Computed values

Task: estimate the PET-OMat-S (machine-learned potential) result for H_i^{0} in zinc blende AlP (54-atom cell, P-rich).
Answer: defect formation energy 1.24 eV